First-principles data

Within DFT (LDA), a bilayer of GaSe-type Ga2SSe (S-Ga-Ga-Se from the bottom) on SnS2 midway between AbC AbbA and AbC BccB stacking (site order bottom to top, uppercase = anion, coherently strained layers) (remark: not checked against measurements) is found to have an energy relative to AbC AbbA stacking of 18.68 meV per unit cell, a perpendicular distance between facing atomic planes of neighbouring layers of 3.044 Å and an electrostatic potential offset between vacuum plateaus (top minus bottom) of 274.5 mV.
Within rev-vdW-DF2, a parallel bilayer of GaSe-type InS on SnSe2 midway between AbC AbbA and AbC BccB stacking (site order bottom to top, uppercase = anion, coherently strained layers) (remark: not checked against measurements; sensitive to the choice of valence shells) is found to have an energy relative to AbC AbbA stacking of 21.95 meV per unit cell and a perpendicular distance between facing atomic planes of neighbouring layers of 3.111 Å.